Relaxed structures from a DFT study of Sc on Si's site at the C core of the basal 30° Shockley partial in SiC (P63mc)

They can include metastable forms and reference structures, such as a clean host or a free molecule. Learned potentials proposed many of the starting structures, and made any amorphous part.

The defect in the dipole's cell (C448ScSi447, charge +1), relaxed in r2SCAN:
896
Lattice="19.1785 -20.1684 -0.681 18.2296 20.1684 0.7312 0 0 12.3107" pbc="T T T"
Si 20.822 -2.2 0.131
C 15.364 -0.341 0.073
Sc 11.737 0.297 0.142
C 17.267 -17.957 0.193
Si 20.825 -17.328 0.198
C 20.882 -15.439 0.25
C 20.901 -5.354 0.242
Si 19.111 -4.732 0.23
C 19.056 -2.837 0.157
C 24.434 -2.798 0.183
Si 15.493 -2.232 0.194
Si 26.21 -2.135 0.195
C 15.55 -15.436 0.287
Si 19.108 -14.808 0.261
C 19.139 -12.914 0.292
C 24.497 -12.919 0.314
Si 15.585 -12.294 0.327
Si 20.922 -12.287 0.292
C 15.595 -10.41 0.327
C 20.933 -10.397 0.303
Si 17.372 -9.777 0.304
Si 22.714 -9.759 0.323
C 17.367 -7.885 0.286
C 22.708 -7.859 0.316
Si 15.589 -7.272 0.302
Si 20.922 -7.244 0.284
C 15.57 -5.386 0.275
Si 13.792 -4.774 0.319
Si 24.475 -4.694 0.277
C 13.746 -2.877 0.283
C 13.805 -12.907 0.366
Si 26.283 -12.293 0.359
C 10.257 -10.395 0.431
C 26.286 -10.394 0.383
Si 12.038 -9.785 0.38
Si 28.069 -9.759 0.448
C 12.036 -7.902 0.362
Si 10.255 -7.303 0.427
Si 26.285 -7.206 0.391
C 10.253 -5.426 0.436
C 26.282 -5.296 0.357
Si 10.274 -2.451 0.394
C 28.067 -7.85 0.475
Si 8.474 -4.808 0.509
Si 29.896 -4.695 0.543
C 31.674 -5.347 0.596
C 8.474 -2.919 0.556
C 29.941 -2.799 0.603
Si 8.553 0.282 0.634
C 3.217 -2.843 0.673
Si 4.989 -2.219 0.662
Si 31.753 -2.19 0.69
C 5.051 -0.323 0.768
C 31.879 -0.296 0.838
Si 3.305 0.318 0.788
Si 35.417 0.322 0.84
Si 30.141 0.344 0.911
C 3.417 2.208 0.876
Si 7.027 2.808 0.937
C 8.84 2.131 0.976
C 30.201 2.242 1.026
Si 33.736 2.844 0.963
C 7.08 4.698 0.993
Si 5.292 5.349 0.965
Si 28.478 2.97 1.142
Si 10.689 5.321 1.113
Si 32.016 5.371 1.071
C 10.686 7.228 1.119
C 28.489 4.826 1.164
Si 26.708 5.419 1.24
C 26.707 7.296 1.233
Si 12.471 7.864 1.199
Si 28.487 7.899 1.175
C 12.464 9.761 1.211
Si 24.926 10.396 1.231
C 24.93 12.28 1.23
Si 12.473 12.928 1.246
C 24.997 2.253 1.313
Si 12.508 2.834 1.322
C 12.496 4.721 1.253
C 17.862 4.724 1.349
C 23.18 4.753 1.319
Si 16.075 5.35 1.316
Si 21.403 5.373 1.338
C 16.05 7.247 1.275
C 21.383 7.265 1.307
Si 17.827 7.877 1.299
Si 23.153 7.896 1.284
C 17.818 9.766 1.29
C 23.149 9.777 1.268
Si 14.249 10.395 1.258
Si 19.597 10.4 1.292
C 14.254 12.295 1.281
C 19.604 12.293 1.302
Si 17.828 12.917 1.309
Si 23.158 12.907 1.275
C 17.854 14.806 1.342
C 23.175 14.792 1.308
Si 16.081 15.44 1.34
Si 21.408 15.431 1.343
Si 25.074 0.353 1.434
C 14.314 2.175 1.401
C 19.702 2.214 1.421
Si 17.914 2.835 1.417
Si 23.222 2.865 1.368
C 16.132 17.335 1.402
Si 17.92 17.965 1.421
C 23.343 -0.297 1.522
Si 19.805 0.319 1.526
C 18 19.86 1.5
C 18.053 -0.326 1.563
Si 14.441 0.266 1.621
C 19.927 -17.958 1.723
Si 18.162 -17.328 1.741
C 16.398 -2.855 1.732
C 21.733 -2.823 1.692
Si 18.154 -2.215 1.683
Si 23.504 -2.18 1.687
C 18.213 -15.44 1.795
Si 16.444 -14.808 1.825
Si 21.785 -14.811 1.798
C 21.816 -12.914 1.829
Si 18.251 -12.292 1.836
C 18.262 -10.405 1.841
Si 20.04 -9.769 1.839
C 20.034 -7.873 1.825
Si 18.253 -7.258 1.818
C 18.231 -5.369 1.781
C 23.584 -5.333 1.818
Si 16.449 -4.75 1.796
Si 21.786 -4.718 1.774
C 27.208 -2.719 1.814
C 16.471 -12.916 1.857
Si 12.924 -12.282 1.916
Si 23.602 -12.288 1.851
C 12.929 -10.404 1.91
C 23.609 -10.393 1.868
Si 14.706 -9.782 1.869
Si 25.392 -9.753 1.913
C 14.701 -7.892 1.85
C 25.389 -7.843 1.919
Si 12.921 -7.284 1.89
Si 23.599 -7.227 1.86
C 12.907 -5.399 1.879
Si 27.192 -4.651 1.902
Si 12.865 -2.284 1.861
C 12.747 -0.47 1.861
Si 9.364 -9.783 1.98
C 9.363 -7.905 1.971
Si 7.59 -7.285 2.031
Si 28.966 -7.218 2.032
Si 11.127 -4.798 1.97
C 11.089 -2.879 1.994
C 7.598 -5.405 2.059
C 28.977 -5.314 2.05
Si 5.836 -4.752 2.115
Si 7.658 -2.263 2.142
Si 29.052 -2.158 2.144
Si 32.582 -4.72 2.16
C 5.874 -2.855 2.174
C 32.633 -2.824 2.228
Si 2.344 -2.207 2.224
C 7.8 -0.365 2.224
Si 34.431 -2.2 2.268
C 2.412 -0.312 2.304
Si 0.659 0.321 2.322
Si 5.998 0.295 2.297
Si 27.635 0.55 2.346
C 34.52 -0.305 2.368
Si 32.76 0.329 2.404
C 6.117 2.181 2.446
Si 4.332 2.828 2.432
C 29.274 -0.292 2.455
C 32.843 2.219 2.497
C 4.388 4.718 2.488
Si 9.779 2.731 2.615
Si 31.09 2.86 2.567
C 9.788 4.649 2.615
C 31.124 4.748 2.616
Si 7.995 5.319 2.556
C 8.005 7.229 2.581
Si 9.789 7.861 2.648
C 27.618 2.369 2.705
Si 29.369 5.416 2.695
C 29.376 7.293 2.706
C 9.786 9.763 2.676
Si 11.569 10.4 2.741
Si 25.851 2.917 2.823
C 25.826 4.791 2.797
Si 13.398 5.347 2.789
Si 24.053 5.396 2.843
C 13.376 7.243 2.755
C 18.72 7.255 2.844
C 24.041 7.282 2.82
Si 15.155 7.872 2.804
Si 20.493 7.884 2.843
Si 25.816 7.9 2.778
C 15.145 9.763 2.802
C 20.486 9.771 2.829
C 25.814 9.776 2.762
Si 16.926 10.397 2.827
Si 22.262 10.402 2.812
C 11.57 12.305 2.77
C 16.933 12.293 2.843
C 22.269 12.291 2.816
Si 15.153 12.918 2.83
Si 20.495 12.915 2.842
C 11.602 2.113 2.857
C 22.355 2.23 2.926
Si 15.232 2.818 2.93
Si 20.576 2.847 2.946
C 15.187 4.711 2.853
C 20.525 4.736 2.888
Si 18.745 5.361 2.881
C 15.179 14.81 2.863
C 20.518 14.802 2.875
Si 18.748 15.437 2.891
C 18.794 17.331 2.95
C 26.054 -0.246 2.988
Si 22.447 0.335 3.041
C 17.033 2.202 2.964
C 15.432 -0.346 3.136
C 20.7 -0.312 3.085
Si 17.163 0.306 3.086
C 19.056 -2.837 3.236
Si 20.82 -2.2 3.21
C 17.267 -17.957 3.271
Si 20.83 -17.331 3.273
C 20.885 -15.441 3.327
Si 19.11 -14.809 3.338
C 20.9 -5.355 3.32
Si 19.111 -4.733 3.308
C 24.45 -2.786 3.259
Si 15.507 -2.238 3.267
Si 26.238 -2.115 3.279
Si 11.826 0.217 3.319
C 15.551 -15.436 3.364
C 13.806 -12.907 3.444
C 19.14 -12.915 3.37
C 24.498 -12.92 3.39
Si 15.585 -12.294 3.403
Si 20.923 -12.289 3.369
C 15.595 -10.41 3.402
C 20.933 -10.398 3.38
Si 17.373 -9.779 3.381
Si 22.714 -9.761 3.401
C 12.036 -7.903 3.44
C 17.369 -7.888 3.362
C 22.708 -7.861 3.394
Si 15.592 -7.276 3.379
Si 20.922 -7.245 3.362
C 15.578 -5.395 3.351
C 26.284 -5.296 3.433
Si 13.802 -4.791 3.404
Si 24.482 -4.687 3.354
C 13.771 -2.919 3.368
C 10.256 -10.394 3.51
C 26.287 -10.399 3.459
Si 12.038 -9.785 3.456
Si 28.069 -9.761 3.525
Si 10.255 -7.302 3.498
Si 26.286 -7.206 3.467
C 10.25 -5.431 3.511
C 28.067 -7.851 3.552
Si 8.48 -4.798 3.598
Si 29.894 -4.697 3.625
Si 10.236 -2.331 3.623
C 31.673 -5.348 3.674
C 8.479 -2.92 3.662
C 3.221 -2.843 3.745
C 29.936 -2.801 3.693
Si 4.997 -2.221 3.733
Si 31.748 -2.186 3.775
C 5.076 -0.325 3.809
Si 3.32 0.315 3.844
C 31.859 -0.293 3.934
Si 8.6 0.265 3.859
Si 35.419 0.322 3.919
Si 30.101 0.352 4.006
C 3.423 2.204 3.951
Si 7.031 2.809 4.022
Si 33.737 2.845 4.04
Si 5.295 5.349 4.042
C 8.811 2.14 4.081
C 30.203 2.24 4.11
C 7.079 4.699 4.072
Si 32.017 5.371 4.148
Si 7.108 7.867 4.115
C 10.228 -0.514 4.17
Si 28.473 2.927 4.229
C 28.484 4.802 4.245
Si 10.698 5.304 4.185
C 10.689 7.216 4.193
C 12.501 4.686 4.31
Si 26.711 5.413 4.319
C 26.708 7.293 4.311
Si 12.472 7.862 4.276
Si 28.486 7.901 4.253
C 12.464 9.759 4.289
C 23.149 9.777 4.345
Si 14.249 10.394 4.335
Si 24.926 10.397 4.309
C 24.93 12.281 4.308
Si 12.473 12.927 4.324
C 24.996 2.262 4.388
Si 12.541 2.792 4.391
Si 23.223 2.866 4.443
C 17.863 4.724 4.428
C 23.18 4.754 4.396
Si 16.077 5.349 4.392
Si 21.403 5.373 4.415
C 16.051 7.245 4.353
C 21.382 7.265 4.384
Si 17.828 7.877 4.376
Si 23.153 7.896 4.361
C 17.818 9.766 4.368
Si 19.597 10.399 4.37
C 14.254 12.294 4.358
C 19.604 12.293 4.38
Si 17.828 12.916 4.387
Si 23.159 12.908 4.351
C 17.854 14.806 4.42
C 23.176 14.793 4.382
Si 16.082 15.44 4.418
Si 21.41 15.431 4.418
Si 25.113 0.37 4.495
C 14.358 2.184 4.478
C 19.704 2.215 4.5
Si 17.917 2.836 4.493
C 16.133 17.334 4.48
Si 17.921 17.964 4.499
C 18.059 -0.324 4.649
C 23.363 -0.288 4.583
Si 19.809 0.32 4.609
C 18 19.859 4.58
Si 14.554 0.289 4.652
C 19.931 -17.96 4.8
Si 18.163 -17.33 4.818
C 16.401 -2.854 4.814
C 21.737 -2.82 4.767
Si 18.158 -2.214 4.763
Si 23.509 -2.173 4.759
C 12.869 -0.38 4.776
C 18.214 -15.441 4.872
Si 16.444 -14.808 4.903
Si 21.785 -14.809 4.876
C 16.47 -12.915 4.934
C 21.816 -12.913 4.906
Si 18.251 -12.293 4.914
Si 23.603 -12.29 4.928
C 18.261 -10.405 4.919
C 23.61 -10.394 4.946
Si 14.71 -9.786 4.947
Si 20.04 -9.77 4.916
C 14.71 -7.903 4.928
C 20.034 -7.874 4.903
Si 18.252 -7.259 4.895
Si 23.6 -7.228 4.936
C 18.232 -5.37 4.86
C 23.586 -5.333 4.892
Si 16.45 -4.75 4.873
Si 21.789 -4.716 4.85
C 27.199 -2.729 4.896
Si 12.892 -2.279 4.893
Si 12.924 -12.281 4.993
C 12.93 -10.403 4.988
Si 25.393 -9.755 4.989
C 25.389 -7.844 4.995
Si 12.934 -7.303 4.969
C 12.932 -5.438 4.957
Si 11.163 -4.85 5.032
Si 27.19 -4.654 4.98
C 11.178 -3.017 5.043
Si 9.365 -9.778 5.059
C 9.365 -7.896 5.051
Si 7.589 -7.281 5.11
Si 28.965 -7.22 5.109
C 7.594 -5.405 5.138
C 28.974 -5.318 5.128
Si 5.83 -4.756 5.193
Si 32.583 -4.721 5.236
Si 7.606 -2.251 5.215
Si 29.023 -2.146 5.223
C 5.848 -2.867 5.255
C 32.637 -2.827 5.304
Si 2.354 -2.208 5.301
Si 34.433 -2.2 5.345
C 7.62 -0.355 5.313
C 2.437 -0.312 5.379
C 34.525 -0.306 5.443
Si 0.67 0.318 5.399
Si 5.93 0.307 5.379
C 29.161 -0.261 5.516
Si 32.772 0.331 5.472
C 6.099 2.192 5.526
Si 4.328 2.836 5.511
C 32.847 2.22 5.574
Si 31.094 2.862 5.641
C 4.386 4.723 5.565
Si 7.999 5.318 5.631
Si 9.797 2.75 5.674
C 9.795 4.658 5.693
C 31.125 4.75 5.692
C 8.007 7.227 5.659
Si 9.791 7.856 5.724
C 27.589 2.373 5.778
Si 29.37 5.418 5.764
C 13.372 7.231 5.829
C 29.377 7.294 5.78
C 9.786 9.76 5.753
C 25.815 9.778 5.84
Si 11.568 10.4 5.818
C 11.569 12.305 5.847
C 10.254 -0.516 5.915
C 11.639 2.156 5.926
Si 25.836 2.928 5.898
C 15.189 4.714 5.934
C 25.82 4.798 5.877
Si 13.394 5.33 5.86
Si 24.049 5.4 5.921
C 18.721 7.255 5.922
C 24.04 7.284 5.898
Si 15.154 7.868 5.88
Si 20.494 7.885 5.921
Si 25.816 7.902 5.855
C 15.143 9.76 5.88
C 20.486 9.771 5.907
Si 16.926 10.395 5.904
Si 22.262 10.403 5.889
C 16.932 12.292 5.92
C 22.27 12.293 5.894
Si 15.153 12.917 5.907
Si 20.496 12.916 5.92
C 15.18 14.808 5.94
C 25.947 -0.283 6.044
C 17.039 2.204 6.046
C 22.359 2.23 6.004
Si 15.244 2.827 6.008
Si 20.579 2.848 6.024
C 20.527 4.736 5.966
Si 18.746 5.361 5.959
C 20.52 14.804 5.953
Si 18.75 15.437 5.969
C 18.8 17.332 6.028
Si 22.462 0.336 6.111
Si 27.589 0.554 6.141
C 15.426 -0.341 6.222
C 20.713 -0.311 6.163
Si 11.882 0.273 6.171
Si 17.17 0.31 6.175
C 17.267 -17.957 6.348
C 19.061 -2.836 6.314
C 24.433 -2.798 6.339
Si 15.512 -2.233 6.347
Si 20.826 -2.2 6.287
Si 20.83 -17.331 6.352
C 15.55 -15.436 6.442
C 20.885 -15.442 6.405
Si 19.11 -14.809 6.416
C 19.14 -12.915 6.447
Si 20.924 -12.289 6.447
C 17.367 -7.885 6.441
Si 20.922 -7.245 6.439
C 15.572 -5.385 6.43
C 20.903 -5.354 6.397
Si 19.114 -4.732 6.385
Si 24.475 -4.694 6.432
C 13.761 -2.879 6.439
Si 26.21 -2.135 6.351
C 13.805 -12.907 6.522
C 24.5 -12.923 6.468
Si 15.585 -12.293 6.482
C 15.595 -10.409 6.483
C 20.933 -10.398 6.458
C 26.287 -10.398 6.536
Si 12.037 -9.784 6.536
Si 17.372 -9.777 6.459
Si 22.714 -9.76 6.477
C 12.034 -7.902 6.519
C 22.709 -7.86 6.471
Si 15.589 -7.272 6.457
Si 26.285 -7.206 6.545
C 26.282 -5.296 6.512
Si 13.795 -4.774 6.472
Si 10.259 -2.318 6.507
C 10.257 -10.396 6.587
Si 28.069 -9.761 6.601
C 28.067 -7.851 6.629
Si 10.256 -7.294 6.582
C 10.254 -5.416 6.591
Si 8.484 -4.786 6.663
Si 29.896 -4.695 6.698
C 8.497 -2.902 6.708
C 31.674 -5.348 6.751
C 3.224 -2.842 6.829
C 29.94 -2.799 6.759
Si 5.001 -2.22 6.817
Si 31.753 -2.19 6.846
Si 8.676 0.255 6.758
C 5.079 -0.325 6.916
Si 3.323 0.315 6.939
C 31.879 -0.296 6.993
Si 35.417 0.321 6.995
C 3.423 2.204 7.03
Si 30.141 0.344 7.066
C 8.848 2.123 7.136
Si 7.043 2.797 7.09
Si 33.736 2.844 7.118
C 7.087 4.69 7.148
Si 5.298 5.344 7.118
C 30.2 2.242 7.181
Si 32.016 5.371 7.226
Si 7.109 7.868 7.192
Si 28.478 2.97 7.297
C 28.489 4.826 7.319
Si 10.695 5.308 7.265
C 10.689 7.218 7.273
Si 28.487 7.899 7.33
C 12.497 4.69 7.396
Si 26.708 5.419 7.396
C 16.052 7.248 7.43
C 26.707 7.296 7.388
Si 12.472 7.864 7.35
Si 23.153 7.896 7.439
C 12.464 9.76 7.364
C 17.818 9.766 7.445
C 23.149 9.777 7.423
Si 14.249 10.394 7.413
Si 19.597 10.4 7.447
Si 24.926 10.397 7.387
C 14.254 12.294 7.436
C 24.93 12.282 7.387
Si 12.473 12.927 7.401
Si 23.159 12.909 7.431
C 24.997 2.253 7.469
Si 12.535 2.803 7.46
Si 23.223 2.865 7.524
C 17.864 4.726 7.505
C 23.18 4.753 7.475
Si 16.079 5.353 7.471
Si 21.403 5.373 7.494
C 21.383 7.265 7.462
Si 17.829 7.878 7.454
C 19.604 12.294 7.457
Si 17.828 12.916 7.464
C 17.854 14.806 7.497
C 23.178 14.794 7.465
Si 16.081 15.44 7.495
Si 21.411 15.432 7.498
Si 25.074 0.353 7.591
C 14.347 2.189 7.556
C 19.705 2.216 7.578
Si 17.919 2.838 7.574
C 16.132 17.335 7.557
Si 17.92 17.965 7.576
C 18.068 -0.323 7.725
C 23.344 -0.296 7.68
Si 14.516 0.302 7.717
Si 19.815 0.321 7.686
C 17.999 19.86 7.654
C 21.734 -2.822 7.849
Si 18.163 -2.213 7.84
Si 23.505 -2.18 7.843
C 12.716 -0.361 7.772
C 19.927 -17.958 7.877
Si 18.162 -17.329 7.895
C 18.213 -15.44 7.949
C 18.233 -5.369 7.936
Si 16.453 -4.749 7.95
Si 21.787 -4.717 7.93
C 16.406 -2.853 7.888
Si 16.444 -14.808 7.98
Si 21.786 -14.812 7.952
C 16.471 -12.916 8.011
C 21.817 -12.914 7.983
Si 18.251 -12.292 7.991
Si 23.602 -12.288 8.004
C 18.262 -10.405 7.996
C 23.609 -10.392 8.022
Si 14.705 -9.78 8.025
Si 20.04 -9.769 7.993
C 14.699 -7.888 8.005
C 20.035 -7.873 7.98
Si 12.918 -7.281 8.043
Si 18.254 -7.258 7.972
Si 23.599 -7.227 8.015
C 12.902 -5.391 8.028
C 23.584 -5.332 7.974
C 27.208 -2.719 7.97
Si 12.864 -2.256 7.964
Si 12.924 -12.281 8.072
C 12.929 -10.404 8.065
Si 9.364 -9.781 8.134
Si 25.392 -9.753 8.065
C 9.363 -7.902 8.124
C 25.389 -7.843 8.073
Si 11.127 -4.772 8.109
Si 27.192 -4.651 8.057
C 11.09 -2.823 8.123
Si 7.591 -7.279 8.185
Si 28.966 -7.218 8.186
C 7.603 -5.396 8.213
C 28.976 -5.314 8.205
Si 5.841 -4.748 8.27
Si 32.582 -4.72 8.315
C 5.887 -2.849 8.333
Si 7.675 -2.251 8.286
Si 29.052 -2.157 8.299
C 32.632 -2.824 8.383
Si 2.345 -2.207 8.377
Si 34.43 -2.2 8.423
C 7.849 -0.356 8.377
Si 6.02 0.295 8.444
C 2.414 -0.312 8.452
C 34.519 -0.305 8.523
Si 0.66 0.32 8.474
Si 27.635 0.55 8.502
C 29.274 -0.292 8.611
Si 32.76 0.329 8.559
C 6.122 2.181 8.601
Si 4.335 2.826 8.585
C 4.39 4.717 8.642
C 32.843 2.219 8.652
Si 31.09 2.86 8.722
Si 7.994 5.321 8.71
C 8.006 7.229 8.737
Si 9.764 2.741 8.752
C 9.791 4.652 8.771
C 31.124 4.748 8.771
Si 9.79 7.863 8.801
C 9.786 9.764 8.829
C 27.618 2.369 8.86
Si 13.399 5.354 8.932
Si 29.369 5.415 8.851
C 13.376 7.247 8.9
C 29.376 7.293 8.861
Si 25.817 7.901 8.934
C 25.815 9.776 8.917
Si 11.569 10.4 8.895
C 11.57 12.305 8.925
C 11.611 2.135 9.019
Si 25.851 2.918 8.979
C 15.188 4.718 9.009
C 20.525 4.736 9.045
C 25.826 4.791 8.953
Si 18.745 5.362 9.039
Si 24.053 5.397 8.998
C 18.719 7.256 9
C 24.042 7.282 8.976
Si 15.156 7.874 8.957
Si 20.493 7.885 8.999
C 15.145 9.764 8.958
C 20.486 9.771 8.985
Si 16.927 10.398 8.982
Si 22.262 10.402 8.967
C 16.933 12.294 8.998
C 22.268 12.292 8.971
Si 15.153 12.918 8.985
Si 20.495 12.915 8.997
C 15.179 14.81 9.018
C 20.518 14.803 9.03
Si 18.748 15.437 9.046
C 26.054 -0.246 9.144
C 17.033 2.205 9.122
C 22.354 2.23 9.083
Si 15.238 2.831 9.092
Si 20.576 2.848 9.104
C 18.795 17.331 9.104
C 20.701 -0.311 9.246
Si 17.162 0.31 9.238
Si 22.448 0.336 9.2
C 15.412 -0.337 9.275
Si 12.057 0.345 9.301
C 17.267 -17.957 9.425
Si 20.827 -17.329 9.427
C 19.056 -2.836 9.395
C 24.45 -2.785 9.415
Si 15.509 -2.233 9.413
Si 20.82 -2.199 9.368
Si 26.238 -2.115 9.435
C 15.551 -15.436 9.519
C 20.884 -15.44 9.482
Si 19.109 -14.809 9.493
C 19.14 -12.914 9.525
C 24.495 -12.916 9.545
Si 20.923 -12.287 9.524
C 20.933 -10.397 9.535
Si 17.372 -9.778 9.535
C 17.368 -7.885 9.517
C 22.708 -7.86 9.55
Si 15.591 -7.274 9.534
Si 20.921 -7.245 9.517
C 15.575 -5.389 9.504
C 20.9 -5.354 9.476
Si 13.8 -4.782 9.542
Si 19.111 -4.732 9.464
Si 24.482 -4.687 9.509
C 13.764 -2.894 9.488
C 13.806 -12.907 9.599
Si 15.585 -12.293 9.558
Si 26.283 -12.293 9.588
C 15.595 -10.409 9.557
C 26.286 -10.393 9.613
Si 12.038 -9.784 9.611
Si 22.714 -9.76 9.555
C 12.036 -7.901 9.594
Si 10.256 -7.3 9.647
Si 26.286 -7.206 9.622
C 26.284 -5.296 9.588
C 10.257 -10.393 9.665
Si 28.069 -9.759 9.679
C 28.067 -7.849 9.707
C 10.254 -5.422 9.657
C 31.673 -5.347 9.829
Si 8.483 -4.796 9.754
Si 29.894 -4.697 9.78
C 8.488 -2.902 9.822
C 29.936 -2.801 9.849
Si 10.273 -2.375 9.779
C 3.22 -2.843 9.899
Si 4.994 -2.219 9.884
Si 31.748 -2.186 9.93
C 5.067 -0.322 9.951
Si 3.312 0.317 9.992
Si 8.543 0.319 10.029
C 31.859 -0.293 10.089
Si 35.419 0.322 10.073
C 3.421 2.207 10.104
Si 30.101 0.352 10.161
C 8.81 2.169 10.234
Si 7.017 2.826 10.176
Si 33.737 2.845 10.195
C 7.073 4.71 10.227
Si 5.289 5.355 10.195
C 30.203 2.24 10.265
Si 10.691 5.326 10.342
Si 32.017 5.371 10.303
C 10.686 7.231 10.347
Si 28.473 2.927 10.384
C 12.502 4.731 10.448
C 28.484 4.802 10.401
Si 12.472 7.866 10.428
Si 28.486 7.902 10.408
C 12.465 9.762 10.443
C 24.996 2.262 10.543
Si 26.711 5.413 10.474
C 16.049 7.247 10.509
C 21.382 7.265 10.54
C 26.708 7.294 10.466
Si 17.827 7.877 10.532
Si 23.153 7.896 10.516
C 17.818 9.766 10.523
C 23.149 9.777 10.5
Si 14.249 10.396 10.491
Si 19.596 10.4 10.525
Si 24.926 10.397 10.463
C 14.254 12.295 10.514
C 19.604 12.293 10.535
C 24.93 12.282 10.461
Si 12.473 12.928 10.479
Si 17.828 12.917 10.542
Si 23.158 12.908 10.505
C 23.176 14.795 10.536
C 10.04 -0.644 10.592
C 14.334 2.195 10.631
Si 12.52 2.857 10.574
Si 23.223 2.866 10.599
C 17.86 4.725 10.585
C 23.18 4.754 10.552
Si 16.074 5.351 10.551
Si 21.403 5.373 10.571
C 17.854 14.806 10.575
Si 16.081 15.44 10.573
Si 21.409 15.432 10.573
C 16.133 17.334 10.634
C 23.364 -0.288 10.74
Si 25.114 0.37 10.651
C 19.699 2.215 10.657
Si 17.912 2.835 10.654
Si 17.92 17.965 10.653
C 18 19.86 10.732
C 12.813 -0.419 10.764
C 18.039 -0.323 10.807
Si 14.518 0.299 10.794
Si 19.798 0.319 10.767
C 21.737 -2.82 10.924
Si 18.15 -2.213 10.919
Si 23.509 -2.173 10.915
C 19.929 -17.959 10.955
Si 18.162 -17.329 10.973
C 18.213 -15.44 11.027
Si 21.78 -14.804 11.031
C 18.228 -5.368 11.014
C 23.585 -5.333 11.048
Si 16.445 -4.747 11.029
Si 21.788 -4.716 11.006
C 16.39 -2.849 10.968
Si 12.891 -2.292 11.029
Si 16.443 -14.808 11.058
C 16.47 -12.915 11.089
C 21.814 -12.909 11.062
Si 12.924 -12.281 11.148
Si 18.251 -12.292 11.069
Si 23.601 -12.287 11.083
C 12.93 -10.402 11.143
C 18.261 -10.404 11.074
C 23.609 -10.392 11.101
Si 14.711 -9.787 11.102
Si 20.04 -9.769 11.072
Si 25.393 -9.752 11.144
C 14.713 -7.905 11.083
C 20.033 -7.873 11.058
Si 12.939 -7.306 11.121
Si 18.251 -7.258 11.051
Si 23.6 -7.227 11.091
C 12.942 -5.44 11.105
Si 27.19 -4.654 11.136
C 27.199 -2.729 11.051
Si 9.366 -9.778 11.212
C 9.366 -7.895 11.202
C 25.389 -7.842 11.151
Si 11.173 -4.879 11.185
C 11.193 -3.051 11.201
Si 7.588 -7.285 11.262
Si 28.965 -7.22 11.265
C 7.591 -5.406 11.289
C 28.974 -5.318 11.284
Si 5.825 -4.757 11.347
Si 32.583 -4.721 11.392
C 5.841 -2.867 11.409
Si 7.588 -2.245 11.371
Si 29.023 -2.146 11.378
C 32.637 -2.826 11.459
Si 2.35 -2.207 11.455
Si 34.433 -2.2 11.5
C 2.432 -0.311 11.531
C 7.541 -0.328 11.468
Si 5.866 0.326 11.537
C 34.526 -0.306 11.598
Si 0.667 0.319 11.552
Si 32.772 0.331 11.627
C 29.161 -0.262 11.671
C 6.084 2.206 11.68
C 32.847 2.22 11.729
Si 4.315 2.847 11.666
C 4.379 4.731 11.72
Si 9.783 2.82 11.831
Si 31.094 2.862 11.796
C 9.761 4.711 11.848
C 31.125 4.75 11.848
Si 7.982 5.346 11.787
C 7.995 7.246 11.815
C 27.59 2.373 11.933
Si 29.37 5.418 11.92
C 29.377 7.294 11.935
Si 9.786 7.865 11.88
C 9.785 9.766 11.908
C 9.955 -0.731 11.993
C 25.82 4.798 12.032
Si 13.391 5.344 12.02
C 13.372 7.241 11.984
Si 15.154 7.872 12.036
Si 25.817 7.902 12.01
C 15.144 9.763 12.035
C 25.816 9.778 11.994
Si 11.569 10.401 11.974
Si 22.262 10.402 12.044
C 11.57 12.306 12.003
C 22.269 12.293 12.048
C 11.58 2.368 12.054
Si 25.836 2.928 12.053
C 15.181 4.71 12.091
C 20.526 4.736 12.121
Si 18.745 5.361 12.115
Si 24.05 5.4 12.076
C 18.72 7.255 12.078
C 24.041 7.285 12.053
Si 20.493 7.885 12.076
C 20.486 9.771 12.062
Si 16.926 10.397 12.06
C 16.933 12.293 12.076
Si 15.154 12.918 12.063
Si 20.495 12.915 12.075
C 15.18 14.809 12.095
C 20.519 14.804 12.108
Si 18.749 15.437 12.124
C 25.948 -0.284 12.2
C 17.024 2.202 12.203
C 22.358 2.23 12.159
Si 15.225 2.818 12.175
Si 20.577 2.847 12.18
C 18.798 17.332 12.182
C 20.707 -0.312 12.316
Si 17.132 0.307 12.33
Si 22.458 0.336 12.266
Si 27.59 0.554 12.296
